We ran r2SCAN+rVV10 on Pca2₁ HfO₂:N (3.12% anion-site substitution, 1.56% of O sites vacant for charge compensation) ((001)-oriented film, 0% biaxial strain, Hf₃₂O₆₁N₂ supercell) and found that its mean qB(Hf) is 2.72 e, its mean qB(O) is -1.37 e and its mean qB(N) is -1.74 e. When Pca2₁ Hf₀.₅Zr₀.₅O₂ with an uncompensated oxygen-vacancy concentration of 1.56% of the O sublattice (in-plane cell vectors of the polar phase's (111) plane scaled by +2% biaxial strain, own orientation of lowest energy, one special quasi-random Hf₁₆Zr₁₆O₆₃ cell) is calculated with r2SCAN+rVV10, the mean qB(Hf) is 2.73 e, the mean qB(Zr) is 2.62 e and the mean qB(O) is -1.36 e.